Formula, Functional, log10 of the free hole concentration p in cm⁻³, Acceptor transition level relative to the VBM [eV]
"Si, doped with 10^16.2 cm⁻³ Ga, grown at 450 °C", VASP (PBEsol), 16.34, 0.0362